DFT results

When hexagonal NiAu$_{3}$ (P6$_{3}$/mmc) is calculated with DFT (PBEsol), the density of states within about 0.2 eV of the Fermi energy is 0.602 states/eV per atom and the E − E(P4/mmm) is 45.94 meV atom⁻¹.

We ran DFT (r2SCAN) on cubic Pd$_{2}$AgAs (Fm$\bar{3}$m) and found that its density of states within about 0.2 eV of the Fermi energy is 0.381 states/eV per atom, its mean Fermi speed is 7.142 10⁵ m/s, its orientationally averaged unscreened plasma frequency is 5.777 eV and its direction-averaged resistivity scaling figure of merit (ρ$_{0λ}$) is 10.78 10⁻¹⁶ Ω m².

When Ti2Mo2Pt (I4/mmm) is calculated with DFT (PBEsol), the density of states within about 0.2 eV of the Fermi energy is 0.562 states/eV per atom, the G$_{VRH}$ is 91.27 GPa, the Young's modulus (Voigt–Reuss–Hill average) is 240.5 GPa, the elastic tensor component C$_{11}$ is 343.6 GPa, the elastic tensor component C$_{12}$ is 176.2 GPa and the elastic tensor component C$_{13}$ is 143.8 GPa.

When TiZrTa2Si2 (I4mm) is calculated with r2SCAN+SOC, the density of states within about 0.2 eV of the Fermi energy is 0.468 states/eV per atom.

When rhombohedral Sn$_{4}$HgSeTe$_{4}$ (R3m) is calculated with DFT (PBEsol), the density of states within about 0.2 eV of the Fermi energy is 0.246 states/eV per atom.

We ran optB88-vdW on tetragonal NbW$_{4}$ (I4/m) and found that its density of states within about 0.2 eV of the Fermi energy is 0.408 states/eV per atom.

We ran DFT (LDA) on tetragonal Ag$_{2}$Al$_{3}$ (I4/mmm) (at the lattice parameters of Ru$_{2}$Al$_{3}$) and found that its density of states within about 0.2 eV of the Fermi energy is 0.393 states/eV per atom.

When rhombohedral BaZrP$_{2}$ (R$\bar{3}$m) is calculated with r2SCAN+SOC, the density of states within about 0.2 eV of the Fermi energy is 0.130 states/eV per atom.

We ran v2-sregTM on K2PtCl6-type Rb$_{2}$WCl$_{6}$ and found that its density of states within about 0.2 eV of the Fermi energy is 1.281 states/eV per atom.

When monoclinic Hf$_{2}$TiZrN$_{4}$ (P2/m) (at the lattice parameters of Hf$_{2}$TiNbN$_{4}$) is calculated with r2SCAN+SOC, the density of states within about 0.2 eV of the Fermi energy is 0.340 states/eV per atom.

We ran DFT (LDA) on TiMoCo6 (P4/mmm) and found that its density of states within about 0.2 eV of the Fermi energy is 0.972 states/eV per atom.

When Ti3WCN3 (No. 123) is calculated with DFT (r2SCAN), the density of states within about 0.2 eV of the Fermi energy is 0.437 states/eV per atom.

When Heusler MgNi$_{2}$In is calculated with DFT (LDA), the density of states within about 0.2 eV of the Fermi energy is 0.592 states/eV per atom and the mean Fermi speed is 5.786 10⁵ m/s.

We ran hybrid DFT (HSE06) on hexagonal TiPdAs (P$\bar{6}$2m) and found that its density of states within about 0.2 eV of the Fermi energy is 0.105 states/eV per atom, its spin polarization near the Fermi level is 2.92 % and its maximum atom-resolved spin moment is 0.935 Bohr magnetons.

We ran optB88-vdW on cubic VW (Fd$\bar{3}$m) (biaxial ε$_{∥}$ = +0.75%, (111) plane) and found that its density of states within about 0.2 eV of the Fermi energy is 0.885 states/eV per atom and its mean Fermi speed is 5.227 10⁵ m/s.

We ran DFT (PBEsol) on tetragonal YNiHgGe$_{2}$ (I$\bar{4}$m2) and found that its density of states within about 0.2 eV of the Fermi energy is 0.255 states/eV per atom.